First-principles data

amorphous In-Ga-Zn oxide (In:Ga:Zn = 1:3:2), O atom (bonded to 2 In and 2 Zn; 2.83 Å from the defect) at an O vacancy holding one H (charge +1; as H on metal; the missing O was bonded to 1 In, 1 Ga and 1 Zn; nearest metals Zn at 1.8 Å, In at 2.2 Å, Ga at 2.7 Å, Zn at 3.3 Å and Zn at 3.7 Å); DFT-r2SCAN (remark: such values missed their lab check; a learned potential made the glass); ¹⁷O quadrupolar coupling constant C_Q: 3.14 MHz; electric field gradient asymmetry parameter: 0.27
a-InGaZnO (In:Ga:Zn = 5:1:3), O atom (bonded to 2 In and 2 Zn; 3.98 Å from the defect) at an O vacancy holding one H (charge -1; as H on metal; the missing O was bonded to 2 In, 1 Ga and 1 Zn; nearest metals In at 1.8 Å, In at 1.9 Å, In at 2.7 Å, In at 3.3 Å and Ga at 3.6 Å); LAK on r2SCAN geometries (remark: such values missed their lab check; a learned potential made the glass; it may ionize in a larger cell; metals trap two of the electrons, and in HSE06 such forms are almost never as stable as charge +1); ¹⁷O quadrupolar coupling constant C_Q: -1.76 MHz
am-InGaZnO4, O atom (bonded to 1 Ga and 2 Zn; to 2 Ga and 2 Zn without the defect; 1.91 Å from the defect) at an O vacancy (charge +2; the missing O was bonded to 1 In, 1 Ga and 2 Zn; nearest metals Zn at 1.9 Å, Ga at 2.1 Å, Zn at 2.5 Å, In at 3.0 Å and Ga at 3.1 Å); HSE06 on r2SCAN geometries (remark: such values missed their lab check; a learned potential made the glass); ¹⁷O quadrupolar coupling constant C_Q: 5.76 MHz
a-InGaZnO (In:Ga:Zn = 10:1:1), O atom (neighbours In at 2.09 Å (which has 5 O), In at 2.15 Å (5 O), In at 2.31 Å (5 O), In at 2.51 Å (5 O); 2.47 Å from the defect) at an O vacancy (charge +2; the missing O was bonded to 4 In; nearest metals In at 2.2 Å, In at 2.5 Å, In at 2.6 Å, In at 2.6 Å and In at 3.7 Å); HSE06 on r2SCAN geometries (remark: such values missed their lab check; a learned potential made the glass); ¹⁷O quadrupolar coupling constant C_Q: -4.07 MHz; electric field gradient asymmetry parameter: 0.80
amorphous In-Ga-O with In:Ga = 3:1, O atom (bonded to 3 In; 2.85 Å from the defect) at interstitial H (charge +1; as a hydroxyl; nearest metals Ga at 2.4 Å, In at 2.5 Å, Ga at 2.5 Å, In at 2.5 Å and In at 2.6 Å); DFT-r2SCAN (remark: such values missed their lab check; a learned potential made the glass; the structure isn't a minimum in HSE06); ¹⁷O quadrupolar coupling constant C_Q: 6.22 MHz; electric field gradient asymmetry parameter: 0.24
a-InGaZnO (In:Ga:Zn = 1:1:2), O atom (bonded to 2 In and 2 Zn at 2.06 to 2.17 Å), undefected host, quenched structure no. 2; r2SCAN with semicore states (remark: such values missed their lab check; a learned potential made the glass; the sign means little, as η is near 1); ¹⁷O quadrupolar coupling constant C_Q: -2.87 MHz
amorphous In-Zn-O with In:Zn = 1:3, O atom (of a hydroxyl; neighbours Zn at 1.95 Å (which has 4 O), In at 2.21 Å (6 O), In at 2.21 Å (5 O); H at 1.060 Å; 1.06 Å from the defect) at interstitial H (charge -1; as a hydroxyl; nearest metals Zn at 2.2 Å, In at 2.4 Å, Zn at 2.5 Å, In at 2.6 Å and Zn at 2.6 Å); HSE06 on r2SCAN geometries (remark: such values missed their lab check; a learned potential made the glass; it may ionize in a larger cell; metals trap two of the electrons, and in HSE06 such forms are almost never as stable as charge +1; includes a lasting rearrangement of the glass; the sign means little, as η is near 1); ¹⁷O quadrupolar coupling constant C_Q: 2.01 MHz; electric field gradient asymmetry parameter: 0.92
amorphous In-Ga-Zn oxide (In:Ga:Zn = 3:1:2), O atom (bonded to 3 In and 1 Ga at 1.83 to 2.23 Å), defect-free, quenched sample 3; DFT-r2SCAN (remark: such values missed their lab check; a learned potential made the glass); ¹⁷O quadrupolar coupling constant C_Q: 2.19 MHz; electric field gradient asymmetry parameter: 0.79